{"formula": "LaCu6P2", "sg": "P4/mmm, No. 123", "xc": "r2SCAN", "lightness (L*)": 76, "colour parameter a*": 1, "CIE 1976 b* coordinate": 4, "chroma (C*_ab)": 4}